We ran r2SCAN on HSE06 geometries on a F substitutional on O paired with an Y substitutional on Zr (F_O–Y_Zr) in monoclinic zirconia in P2_1/c (charge -1, spin 1/2, on the O site with 3 Zr at a mean 2.09 Å, about C1 symmetry, nucleus: Zr with 6 O at 2.09 to 2.30 Å and 1 F at 2.18 Å, with the most spin) (remark: hardly checked against measurements for such a metal; the orbital term is left out, and may be large; the isotropic part lacks core polarization; in a test radical the isotropic part was over 25% off the all-electron value) and found that its axial ⁹¹Zr hyperfine coupling b (A∥ = a + 2b) is -8.66 MHz.